Computed values

Li2CeSbS4 (space group Imma) | r2SCAN shifted to the HSE06 gap | zero-frequency electronic refractive index 2.51 | electronic contribution to the dielectric constant 6.29 | refractive index at 589 nm 2.64 | optical birefringence (λ → ∞) 0.032 | Δn(589 nm) 0.046 | E_onset (direct absorption, α = 1/μm) 2.62 eV
C22H40N6NiO2 (space group P-1) | r2SCAN+rVV10 shifted to the HSE06 gap | zero-frequency electronic refractive index 1.63 | electronic contribution to the dielectric constant 2.65 | refractive index at 589 nm 1.64 | optical birefringence (λ → ∞) 0.087 | Δn(589 nm) 0.091 | Abbe coefficient 63
Ti2(PO4)2(SO4) (space group Cc) | r2SCAN shifted to the HSE06 gap | zero-frequency electronic refractive index 1.81 | electronic contribution to the dielectric constant 3.27 | refractive index at 589 nm 1.86 | optical birefringence (λ → ∞) 0.026 | Δn(589 nm) 0.031 | Abbe coefficient 21
SrPbTe2 (space group R-3m) | r2SCAN shifted to the HSE06 gap with spin–orbit coupling | zero-frequency electronic refractive index 3.16 | electronic contribution to the dielectric constant 10.0 | refractive index at 589 nm 3.74 | optical birefringence (λ → ∞) 0.143 | Δn(589 nm) 0.008 | E_onset (direct absorption, α = 1/μm) 1.41 eV
SrTi4O8 (space group P-1) | r2SCAN+U shifted to the HSE06 gap | zero-frequency electronic refractive index 2.05 | electronic contribution to the dielectric constant 4.19 | refractive index at 589 nm 2.13 | optical birefringence (λ → ∞) 0.395 | Δn(589 nm) 0.652 | E_onset (direct absorption, α = 1/μm) 1.72 eV
LaAl4Cm3O12 (space group R32) | r2SCAN shifted to the HSE06 gap | zero-frequency electronic refractive index 2.01 | electronic contribution to the dielectric constant 4.05 | refractive index at 589 nm 2.04 | optical birefringence (λ → ∞) 0.023 | Δn(589 nm) 0.024 | Abbe coefficient 54
RbGdSeS (space group R3m) | r2SCAN+rVV10 shifted to the HSE06 gap | zero-frequency electronic refractive index 2.23 | electronic contribution to the dielectric constant 4.98 | refractive index at 589 nm 2.36 | optical birefringence (λ → ∞) 0.109 | Δn(589 nm) 0.152 | Abbe coefficient 12
KAgO2 (space group Pmmm) | r2SCAN shifted to the HSE06 gap | zero-frequency electronic refractive index 2.17 | electronic contribution to the dielectric constant 4.73 | refractive index at 589 nm 2.32 | optical birefringence (λ → ∞) 0.798 | Δn(589 nm) 0.979 | E_onset (direct absorption, α = 1/μm) 3.22 eV
Y3Ag3Bi4 (space group I-43d) | r2SCAN+rVV10 shifted to the HSE06 gap | zero-frequency electronic refractive index 5.00 | electronic contribution to the dielectric constant 25.0 | refractive index at 589 nm 4.46 | E_onset (direct absorption, α = 1/μm) 1.10 eV | theoretical onset energy in excess of the band gap Eg 0.24 eV | E_onset (direct absorption, α = 10/μm) 1.29 eV
NaNdO2 (space group I41/amd) | r2SCAN shifted to the HSE06 gap | zero-frequency electronic refractive index 1.86 | electronic contribution to the dielectric constant 3.47 | refractive index at 589 nm 1.90 | optical birefringence (λ → ∞) 0.026 | Δn(589 nm) 0.028 | Abbe coefficient 35
Cs2LiAgF6 (space group P-3m1) | r2SCAN shifted to the HSE06 gap | zero-frequency electronic refractive index 1.64 | electronic contribution to the dielectric constant 2.69 | refractive index at 589 nm 1.68 | optical birefringence (λ → ∞) 0.077 | Δn(589 nm) 0.094 | Abbe coefficient 18
C24H16N2 (space group P-1) | r2SCAN+rVV10 shifted to the HSE06 gap | zero-frequency electronic refractive index 2.09 | electronic contribution to the dielectric constant 4.38 | refractive index at 589 nm 2.74 | optical birefringence (λ → ∞) 1.045 | Δn(589 nm) 2.352 | E_onset (direct absorption, α = 1/μm) 2.24 eV